Computed values

| Compound | Symmetry | System | experiment | Method | Result |
|---|---|---|---|---|---|
| OsSb2 | Pnnm | - | - | HSE | calculated minimum vertical band gap 1.386 eV |
| BSeCl | Amm2 | under uniaxial strain of +1% in the [010] direction | - | HSE06+D3 | calculated minimum vertical band gap 2.943 eV; E(ε) − E(0) 0.043 meV/atom; longitudinal stress in uniaxial tension (+) or compression (−) 0.099 GPa |
| ordered CdS0.5Se0.5 | I-42d | - | - | HSEsol | calculated minimum vertical band gap 1.607 eV |
| NaTlTe2 | P-4m2 | - | - | mTASK | calculated minimum vertical band gap 0.988 eV |
| Rb2CaMgSb2 | P-4m2 | - | - | DD-r2SCANH | calculated minimum vertical band gap 2.365 eV |
| zircon-type LuVO4 | I41/amd | at 6 GPa | LuVO4 (I41/amd) at ambient pressure: band gap = 3.8 eV (single crystal) | r²SCAN | calculated minimum vertical band gap 3.367 eV |
| NaLiBe2As2 | P-3m1 | - | - | HSE12 | calculated minimum vertical band gap 2.772 eV |
| Ba6TiO8 | Fm-3m | - | - | HSE | calculated minimum vertical band gap 3.389 eV |